## Al8CeFe2 in Pbam
DFT (r2SCAN) results
shear modulus of elasticity: 79 GPa
elastic modulus: 184 GPa

## tetradymite-type Bi2Te2Se in R-3m
r2SCAN+D4 results
shear modulus of elasticity: 17 GPa
elastic modulus: 42 GPa

## AuScSi in P-6m2
DFT (r2SCAN) results
shear modulus of elasticity: 74 GPa
elastic modulus: 185 GPa

## AgGaO4Zn2 in I-42m
DFT (r2SCAN) results
shear modulus of elasticity: 28 GPa
elastic modulus: 78 GPa

## NbMo5 in Cmmm
r2SCAN+rVV10 results
shear modulus of elasticity: 117 GPa
elastic modulus: 306 GPa

## CaMg3O12Si4 in C2
DFT (r2SCAN) results
shear modulus of elasticity: 66 GPa
elastic modulus: 164 GPa

## ScCrVSe4 in Cm
DFT (r2SCAN) results
shear modulus of elasticity: 41 GPa
elastic modulus: 102 GPa

## Bi2CdSr in I4/mmm
DFT (r2SCAN) results
shear modulus of elasticity: 22 GPa
elastic modulus: 54 GPa

## ScPt2In2 in P-3m1
r2SCAN+rVV10 results
shear modulus of elasticity: 52 GPa
elastic modulus: 139 GPa

## CsS4SiSm in P212121
r2SCAN+rVV10 results
shear modulus of elasticity: 14 GPa
elastic modulus: 37 GPa

## Mg4Sn2Sr in P42/mnm
r2SCAN+rVV10 results
shear modulus of elasticity: 25 GPa
elastic modulus: 63 GPa

## Al3Nb12Ta in Pmmm
DFT (r2SCAN) results
shear modulus of elasticity: 59 GPa
elastic modulus: 158 GPa

## AsErOZn in P4/nmm
DFT (r2SCAN) results
shear modulus of elasticity: 40 GPa
elastic modulus: 104 GPa

## FeIn3 in P42/mnm
DFT (r2SCAN) results
shear modulus of elasticity: 29 GPa
elastic modulus: 76 GPa

## ScInS3 in R-3
r2SCAN+rVV10 results
shear modulus of elasticity: 32 GPa
elastic modulus: 86 GPa

## As3Sb4 in R-3m
r2SCAN+D4 results
shear modulus of elasticity: 28 GPa
elastic modulus: 67 GPa